* Cs8OI3Br3 (R-3m): r2SCAN+rVV10 nearest-neighbour Cs–O distance 2.92 angstrom, nearest-neighbour Cs–Br distance 3.57 angstrom, nearest-neighbour Cs–I distance 3.76 angstrom
* SrGa2Se4O12 (P-1, triclinic): r2SCAN meta-GGA nearest-neighbour Se–O distance 1.69 angstrom, nearest-neighbour Ga–O distance 1.93 angstrom, nearest-neighbour Sr–O distance 2.57 angstrom